CaIrO3-type MgSiO3, lutetium-for-magnesium substitution, 1 of 6 replaced; r²SCAN; calculated widest gap near the Fermi level: 5.267 eV; calculated gap between filled and empty levels: 0.000 eV [expt.: undoped MgSiO3 (enstatite, Pbca): band gap 8.8 eV (300 K, normal-incidence specular reflectance)]